Calculated properties

With RPBE//r²SCAN+rVV10, we obtain for the reaction Si2Cl6 → SiCl3* + SiCl3* (dissociative adsorption; SiCl3 = trichlorosilyl) on unpassivated AlN(101̄0) surface (surface supercell of 0.93 nm²) (remark: not checked against measurements) a reaction energy (from the separated reactants to the product) of -1.14 eV.

With r²SCAN+rVV10//rev-vdW-DF2, we obtain for the reaction H2* → 2 H* on Al/Cu-terminated θ-CuAl2(101) (remark: not checked against measurements) a reaction energy (each species adsorbed separately) of -0.78 eV.

Calculations on the reaction NH3* → NH2* + H* on Ir(100) with RPBE//rev-vdW-DF2 (remark: not checked against measurements) yield a reaction energy (each species adsorbed separately) of -0.19 eV.

Calculations on the reaction ScCp2* → Sc(Cp)* + (Cp)* on Sc/Si-terminated ScSi(010) (axes c < a < b) with rev-vdW-DF2 (remark: this method puts whole depositions too far uphill) yield a reaction energy (each species adsorbed separately) of 0.86 eV.

With r²SCAN+rVV10, we obtain for the reaction Ge-O + NH3 → Ge-NH2 + H-O of one molecule with one Ge-O bond in GeO₂ with an amorphous structure (typical single bond of 1.76 Å, target Ge with first-shell O at 1.76, 1.76, 1.76 and 1.77 Å, departing O bonded to 2 Ge, making 126° with the bond) (remark: this method missed its lab check on reaction energies; a learned potential made the glass; other bonds change too; includes a lasting rearrangement of the glass) a reaction energy (from the free gas and the empty glass, negative if favourable) of -0.16 eV.

Calculations on the etch step (*Ge)3Ge• + BCl3(g) → (*Ge)3GeCl + BCl2(g) (the dangling bond taking Cl from BCl3) on (111) surface of germanium with every outermost atom terminated by a single hydrogen atom (in-plane cell area of 1.25 nm²) with rev-vdW-DF2//r²SCAN+rVV10 (remark: not checked against measurements) yield a reaction energy (from the separated reactants to the separated products) of 1.31 eV, a reaction energy (from the separated reactants to the adsorbed products, before desorption) of 1.03 eV and a desorption energy of the gaseous product of 0.28 eV.

Calculations on the etch step *NH2 + *NH → *N + NH3(g) (NH3 forming from NH2 and a neighbouring NH; once the site has reacted with 3 HCl) on clean β-Mo₂N(001) (cell area 1.44 nm²) with RPBE//r²SCAN+rVV10 (remark: not checked against measurements; its electronic state is in doubt; r2SCAN+rVV10's magnetism here may be an artefact; the initial surface may have a lower form; the surface is metastable, as it has a lower form) yield a reaction energy (to the separated products) of 1.02 eV and a reaction energy (to the adsorbed products, before desorption) of 0.06 eV.

With optB88-vdW//rev-vdW-DF2, we obtain for the reaction iPr-dad* → CH3CH(CH3)NCHCH* + CH3CH(CH3)N* on Al-terminated NiAl(100) (iPr-dad: 1,4-diisopropyl-1,4-diazabutadiene) (remark: not checked against measurements) a reaction energy (each species adsorbed separately) of -0.82 eV.

With PBE0-D3(BJ) on r²SCAN+rVV10 geometries, we obtain for the reaction Al-N + NH3 → Al-NH2 + H-N of one molecule with one Al-N bond in amorphous Al3O3N (at one 1.92 Å bond picked as typical, with the attacked Al bonded to 2 O and 2 N, and the leaving N to 4 Al at angles of 100°, 101° and 113° to the bond) (remark: the same calculation in r2SCAN+rVV10 missed its lab check on reaction energies; a learned potential made the glass; other bonds change too; the search is unsure in glasses with a metal; includes a lasting rearrangement of the glass) a reaction energy (from the free gas and the empty glass, negative if favourable) of 1.48 eV.

Calculations on Ni(tmeda)Cl₂* + AlH₃* → Ni(tmeda)Cl* + AlH₃Cl* on the Al-terminated Ni₂Al₃(101̄1) surface (tmeda: tetramethylethylenediamine) with optB88-vdW//rev-vdW-DF2 (remark: this method puts whole depositions too far uphill) yield a reaction energy (each species adsorbed separately) of -0.39 eV.

Calculations on the reaction chd* → cyclo[CH2CHCHCHCHCH]* + H* on Si/Ti-terminated Ti5Si3(0001) (chd: 1,3-cyclohexadiene) with optB88-vdW//rev-vdW-DF2 (remark: not checked against measurements; the program warned about an electronic state) yield a reaction energy (each species adsorbed separately) of -0.93 eV.

Calculations on SiH₃* → SiH₂* + H* on Pt(111) with optB88-vdW//rev-vdW-DF2 (remark: not checked against measurements) yield a reaction energy (each species adsorbed separately) of -0.90 eV.